ruthenium aluminide (RuAl) [Pm-3m], interstitial P atom, P absorbed from P2 gas into its preferred site, coordinated to 2 Al and 4 Ru
functional: RPBE on rescaled r2SCAN geometries
remark: not checked against measurements
heat of solution without zero-point correction: 2.00 eV
impurity solution energy after r2SCAN zero-point correction: 2.07 eV

copper dialuminide (CuAl2) [I4/mcm], interstitial Br atom, most favorable site, Br coordination: 4 Al + 4 Cu, host Al off-lattice, referenced to HBr with H2 as product
functional: r2SCAN
remark: not checked against measurements; the small cell strains the interstitial, raising its energy
heat of solution without zero-point correction: 3.09 eV
dissolution energy including zero-point vibrational energy: 3.09 eV